Computed values

formula & space group & case & functional & remark & result \\
\hline
BiCoLa₂Ca & P4/mmm & Biᵢ⁰, calculated in a cell of 30 atoms & r²SCAN+rVV10 & - & density of states within about 0.4 eV of the Fermi level 0.570 states/eV per atom \\
Pd₂Ge₃ & Pnma & - & PBEsol & - & energy of formation -0.37 eV per atom \\
Cr2AlC MAX phase & P63/mmc & Si substituting for Cr, 1 in 16 & PBEsol & doubtful & density of states within about 0.4 eV of the Fermi level 0.766 states/eV per atom; spin polarisation near the Fermi level 10.65 %; net spin moment of the cell 4.826 μB; largest spin moment on one atom 0.723 μB \\
MgTiAu4 & P4/mmm & (110) surface, 4.8 Å film & MS1 & - & density of states within about 0.2 eV of the Fermi level 0.841 states/eV per atom \\
Ga₇As₆Sb & Cm & V(As)⁰ (site 6 of 6), 42-atom supercell, referenced to the pure elements & PET-OMat-S (machine-learned potential) & - & defect formation energy 2.89 eV \\
IrTi₂Ge₂ & P4/mnc & - & PBEsol & - & volume 15.0 Å³ per atom \\
GaMn₂W & Fm3̄m & - & PBEsol & - & net moment 0.23 μB per atom \\
Ba2NiGe & R3m & - & WC & doubtful: it includes the strain energy of another functional's geometry & energy of formation -0.37 eV per atom \\